Simulation summary

According to SevenNet-l3i5 (machine-learned potential), a neutral gallium monovacancy (V_Ga) in ZnGa2SnN4 [#25] (32-atom cell, from the pure elements) has a formation energy of 6.47 eV.